First-principles data

gaseous [Be(NEtMe)2]2; PBE0-D3(BJ); magnitude of the dipole moment: 0.01 D; HOMO energy, E$_{HOMO}$: -5.60 eV; computed HOMO–LUMO gap: 5.36 eV; zero point energy: 1183.5 kJ mol⁻¹; standard molar entropy S°_m(298 K): 672 J/(mol K); harmonic frequency of the strongest IR band: 2958 cm^-1
Ta$_2$Si (I4/mcm, tetragonal), structure optimized with r2SCAN; LAK + Boltzmann transport with a constant mean free path (remark: the same calculation in r2SCAN missed its lab check); Hall carrier density at 295 K from the absolute value of the average Hall coefficient: 7.83 ×10²² cm⁻³; μ$_{Hall}$/ℓ (T = 295 K, MFP ℓ in nm): 0.495 cm²/(V s)
amorphous SiO$_2$ with 4.1 OH/nm², band of the O-H stretch of hydrogen-bonded OH bonded to Si (the highest in wavenumber of 3 such; one mode per cell) at the reacting site before the step O-H* + O-Hf(C5H5)(NMe2)2* → (O)2Hf(C5H5)(NMe2)* + HNMe2 (earlier: HfCp(NMe2)3 binds at O-H and loses NMe2 as HNMe2), lateral cell size 1.5 nm²; rev-vdW-DF2 (remark: such values missed their lab check in r2SCAN+rVV10; one small patch, and a learned potential made the glass); harmonic normal-mode frequency: 3373 cm^-1
Cu2O (Pn-3m), interstitial H, in its lowest form at each charge; DD-r2SCAN (remark: not checked against measurements); minimum eigenvalue of the elastic dipole tensor P(q = +1), electron chemical potential at the VBM (positive for a defect that expands the host): 2.5 eV; P$_2$ (principal elastic dipole components ordered P$_1$ ≤ P$_2$ ≤ P$_3$, positive = expansive), q = +1, E$_F$ = E$_{VBM}$: 3.9 eV; maximum principal elastic dipole, charge +1, E$_F$ − E$_{VBM}$ = 0 (positive for expansion): 4.4 eV
anatase-phase TiO$_2$ with 1 Be substituted for Ti and 1 O atom removed in a cell of 8 formula units, lowest-energy config. found, stress σ = 0, s.g. P1, ideal anatase axes a ≤ b; r2SCAN+rVV10 (remark: not checked against measurements); lattice parameter a: 3.714 Å; unit-cell edge length b: 3.794 Å; lattice parameter c: 9.562 Å; volume per formula unit: 33.65 Å³; maximum lattice angle deviation from 90°: 2.4 degrees
single Al adatom on free-standing pristine monolayer 1H-WSe$_2$ under 2% biaxial tensile strain, adsorption site, 81-atom periodic sheet; HSE06+rVV10 on r2SCAN+rVV10 geometries (remark: the spin state depends on the k-mesh); HOMO energy referenced to vacuum at the atom-bearing face: -3.98 eV; E$_{LUMO}$ vs. vacuum level on the side with the atom: -3.72 eV
a-InGaZnO$_4$ at a low density of 4.75 g/cm³, H atom (of a hydroxyl; nearest O at 0.989 and 1.81 Å; its O has Ga at 1.94 Å (which has 4 O), Zn at 2.19 Å (4 O), Zn at 2.21 Å (4 O)) at interstitial H (charge +1; as a hydroxyl; nearest metals Ga at 2.4 Å, Ga at 2.6 Å, Zn at 2.7 Å, Zn at 2.9 Å and In at 3.2 Å); HSE06 on r2SCAN geometries (remark: such values missed their lab check, which had only other elements; a learned potential made the glass); ²H NMR quadrupolar coupling parameter C_Q: 0.226 MHz; η (EFG): 0.05
Si(CH3)(CHCH2)* → SiCH3* + CH2CH* on Cu(111); r2SCAN+rVV10//rev-vdW-DF2 (remark: not checked against measurements); ΔE of reaction with adsorbates at infinite separation: 0.53 eV